First-principles data

Na₂MgUS₄ [P2/m, No. 10] was studied in r2SCAN meta-GGA, where its minimum magnesium–sulfur bond distance d_min equals 2.65 Å, its minimum uranium–sulfur bond distance d_min equals 2.66 Å and its minimum sodium–sulfur bond distance d_min equals 2.88 Å. Rb₂Pb₃O₆ [C2/m, No. 12] was studied in r2SCAN meta-GGA, where its V/N equals 18.9 Å^3/atom. Within r2SCAN meta-GGA, TlF₃ [Im3̄, No. 204] is found to have an average atomic basin volume of thallium from Bader analysis of 15.1 Å3 and an average atomic basin volume of fluorine from Bader analysis of 16.7 Å3. Within r2SCAN meta-GGA, AlTi₃N₂ MAX phase is found to have a density of states at the Fermi level of 0.50 per eV per atom.